* clean (110) surface of tungsten, C atom (in C6H6N; bonded to N and 2 C, and to W of the surface) of the adsorbed product of the step aniline → NHPh* + H* (aniline dissociates at a bond to H), coverage 0.88 × 10¹⁴ cm⁻²: r2SCAN ΔSCF on r2SCAN+rVV10 geometries (remark: its lab check passed, but had no case like this; the product may have lower forms) core-level C 1s binding energy (from the Fermi level, calibrated to one measured line) 285.33 eV
* a-GaZnO (Ga:Zn = 5:1), Ga atom (bonded to 5 O; 3.81 Å from the defect) at an O vacancy (charge +2; the missing O was bonded to 2 Ga and 2 Zn; nearest metals Ga at 2.2 Å, Ga at 2.4 Å, Zn at 2.5 Å, Zn at 2.7 Å and Ga at 3.0 Å): LAK on r2SCAN geometries (remark: such values missed their lab check; a learned potential made the glass; includes a lasting rearrangement of the glass) quadrupole coupling C_Q of ⁷¹Ga -11.1 MHz